We ran r2SCAN on hexagonal Ti4C2AsSe in P-6m2 and found that its shear modulus is 121 GPa, its Young's modulus is 296 GPa, its Poisson ratio is 0.22, its density is 5.75 g/cm³, its hydrostatic bulk modulus is 177 GPa and its universal anisotropy index is 0.19.